Calculated properties

orthorhombic Hf3Co (No. 63), neutral point defect v_Hf (14-fold site), 24-atom simulation cell
functional: HSE
near-Fermi-level density of states (DOS, window half-width ≈ 0.4 eV): 0.837 states/eV per atom